According to r2SCAN+rVV10, the reaction Zn(C2H5)2(g) → ZnC2H5* + C2H5* (dissociative adsorption; ZnC2H5 goes to the P atom and C2H5 to the In atom) at two top atoms that face each other across a trough (bare In and bare P) on clean InP(110) (1.47 nm² cell) (remark: charges from the smooth valence density) has a Bader charge of the reacting In atom at the transition state of 0.95 e, a Bader charge of the reacting P atom at the transition state of -0.91 e, a Bader charge of the reacting Zn atom at the transition state of 0.76 e and a Bader charge of the reacting C atom at the transition state of -0.46 e.